Computed values

We ran DD-RSH-CAM with spin-orbit coupling on CdBe₄Te₅ [P4̄m2] and found that its calculated bandgap energy is 2.31 eV.